According to rev-vdW-DF2, Ru(CH3C(CH)C(CH2)CH3)(CO)3* on Ru(0001) has a shortest ruthenium-ruthenium bond from adsorbate to surface of 2.63 angstrom, a nearest surface Ru distance from adsorbate C of 2.08 angstrom, a nearest surface Ru distance from adsorbate O of 2.20 angstrom, a length of the longest Ru-C bond within the adsorbed species of 2.42 angstrom, a d_C–H of the adsorbed species of 1.15 angstrom and a r_max(C–C), adsorbate-internal bonds of 1.51 angstrom.